Calculated properties

crystal & space group & case & functional & nearest H–Ni separation [Å] \\
\hline
NiSi & Pnma & substitutional-interstitial Pt-H pair (Pt on the Ni site), MnP-type structure, 96-site supercell, separation 2.16 Å, no shared host neighbours, H with 2 Ni neighbours & r²SCAN & 1.58 \\